First-principles data

Formula & Case & Theory & Distance from the F solute to the nearest Al atom [Å] & Volume of the Voronoi polyhedron around the F solute [Å3] \\
\hline
F segregated at the Σ5 (310)[001] symmetric tilt grain boundary in fcc Al & optimal segregation site, A = 1.01 nm² per solute atom & r²SCAN & 1.82 & 17.0 \\